DFT results

compound; case; theory; remark; kinetic energy left in the outward centre-of-mass motion of HfBrO(OH) once free of the surface, estimated for a recoil of 23.66 eV [eV]; kinetic energy left in the outward centre-of-mass motion of HfBrO(OH) once free of the surface, estimated for a recoil of 26.68 eV [eV]; kinetic energy left in the outward centre-of-mass motion of HfBrO(OH) once free of the surface, estimated for a recoil of 33.35 eV [eV]
amorphous HfO2 initially with 6.7 OH per nm², after 3.3 per nm² of the OH were replaced with Br; recoil ejection of Hf from the surface, kick along the outward normal to the Hf atom, which has 5 Hf-O and 2 Hf-Br bonds to the surface and lies 3.55 Å below the highest atom, 1.19 nm² cell at 0 K; r²SCAN molecular dynamics; "not checked against measurements; a learned potential made the glass"; 1.47; 3.62; 8.74